Computed values

4H-silicon carbide, vanadium-for-silicon substitution next to a silicon antisite on the carbon site, 4H polytype, charge +2, Cs symmetry, local vibrational mode: the 2nd highest of 5, mostly of atoms other than the defect's Si, in a phonon gap
functional: r2SCAN
share of the mode's kinetic energy (on a C 1.92 Å from the defect's Si, the higher in share of 2 such): 0.25
share of the mode's kinetic energy (on a nearby C, the higher in share of 2 such): 0.22
share of the mode's kinetic energy (on a C 1.92 Å from the defect's Si, the lower in share of 2 such): 0.15
share of the mode's kinetic energy (on a nearby C, the lower in share of 2 such): 0.08
share of the mode's kinetic energy (on the defect's Si): 0.04

pristine Mo(110), reaction MoO2Cl2 → MoO2Cl* + Cl* at a full inhibitor layer of 1,3-dimethylimidazol-2-ylidene (bound by IMe → C5H7N2* + ½ H2; 2.6 per nm²), in-plane cell area 1.54 nm²
functional: r2SCAN+rVV10
remark: an unconfirmed saddle; the inhibitors move aside, over an unknown barrier
reacting Mo-Cl distance at the transition state (shorter of two): 2.52 Å
reacting Mo-Cl distance at the transition state (longer of two): 2.96 Å

aluminum arsenide [F-43m, #216], phosphorus on an arsenic site at an antiphase domain boundary lying on (110), with an in-plane translation away from the ideal structure, q = 0
functional: HSE06 on r2SCAN geometries
remark: not checked against measurements; the reference site may not be converged
segregation energy (on the site nearest the fault plane, negative if bound): 0.070 eV
segregation energy (on the lowest site near the fault, negative if bound): -0.034 eV

amorphous multicomponent oxide with In, Ga and Zn cations in a mole ratio of 1:3:2, O atom (bonded to 1 Ga and 2 Zn; 1.62 Å from the defect) at interstitial H (charge +1; as a hydroxyl; nearest metals Ga at 2.5 Å, Zn at 2.6 Å, Zn at 2.6 Å, Zn at 2.7 Å and Zn at 2.7 Å)
functional: LAK on r2SCAN geometries
remark: such values missed their lab check; a learned potential made the glass
quadrupole coupling C_Q of ¹⁷O: 2.94 MHz

the reaction BF2* → BF* + F* on Rh(111)
functional: rev-vdW-DF2
remark: not checked against measurements
reaction energy (each species adsorbed separately): 0.46 eV

the reaction cyclo[CH2CH2CH2CH2CH2]* → cyclo[CH2CH2CH2CH2CH]* + H* on W(110)
functional: harmonic transition-state theory on RPBE//rev-vdW-DF2
log10 of the backward rate constant in s⁻¹ (300 °C, per site at unit coverages): 4.5
log10 of the reaction probability per collision from the gas (300 °C): -11.9

CsCl-type AuMg, DFT-r2SCAN optimised crystal structure
functional: HSE06 + Boltzmann transport with a constant mean free path
remark: the same calculation in r2SCAN missed its lab check
apparent carrier density from the size of the mean Hall coefficient at 295 K: 25.3 ×10²² cm⁻³
Hall mobility at 295 K per nm of mean free path: 0.279 cm²/(V s)

clean copper (111) surface, ordered monolayer of the thiol C11H24S (R-SH → RS* + ½ H2, R = undecyl), surface density 5.21 molecules per nm², 2 in each cell
functional: optB88-vdW on rev-vdW-DF2 geometries
remark: not checked against measurements; noisy by about 0.05 eV
work function of the uncoated surface: 5.09 eV

O-site F dopant in low-density a-InGaZnO4 (5.24 g/cc), at an O site with original Ga–O bonds of 1.86 and 1.90 Å and Zn–O bonds of 2.03 and 2.27 Å
functional: HISS
remark: a learned potential made the glass; not checked against measurements; one site in one model
reaction energy of filling the O vacancy (negative if favourable) (from ½F2, charge 0 when empty and +1 when filled, Fermi level at the conduction band minimum): -4.41 eV
reaction energy of filling the O vacancy (negative if favourable) (from ½F2, charge +2 when empty and +1 when filled, Fermi level at the conduction band minimum): -4.46 eV

gas-phase ligand-exchange reaction MoF6 + SiCl4 → MoClF5 + SiCl3F
functional: transition-state theory with Eckart tunneling on ωB97M-V//ωB97X-D3(BJ)
remark: not checked against measurements
log10 of the reaction probability per collision (100 °C, high-pressure limit): -21.9
log10 of the reaction probability per collision (200 °C, high-pressure limit): -18.4
log10 of the reaction probability per collision (300 °C, high-pressure limit): -16.1
log10 of the reaction probability per collision (400 °C, high-pressure limit): -14.4

NaPd3Si2 [Imm2, #44], relaxed using the r2SCAN functional, c the shortest axis and b the longest
functional: HSE06
product ρλ of resistivity and mean free path (constant mean free path, along a): 34.4 ×10⁻¹⁶ Ω m²
product ρλ of resistivity and mean free path (constant mean free path, along b): 27.6 ×10⁻¹⁶ Ω m²
product ρλ of resistivity and mean free path (constant mean free path, along c): 33.1 ×10⁻¹⁶ Ω m²
product ρλ of resistivity and mean free path (constant mean free path, from the conductivity's mean over directions): 31.4 ×10⁻¹⁶ Ω m²

gas-phase DEA pathway from V(OH)3 to the fragment anion OH⁻ and its neutral counterpart V(OH)2
functional: r2SCAN-D4//ωB97X-D3(BJ)
remark: not checked against measurements
thermochemical threshold energy at 0 K: 2.44 eV